Calculated properties

Crystal & Case & Theory & Remark & Lowest removal energy found among the sites, with any ligands supplied by the surface [eV] \\
\hline
Br-covered GaAs(110) at a coverage of 8.9 Br atoms/nm², starting from the clean surface & removal of one surface atom as AsBr3(g), surface area of 1.35 nm² per cell & r2SCAN+rVV10 & not checked against measurements; a rebuilt layer, which a real surface needn't reach; an upper bound & 3.53 \\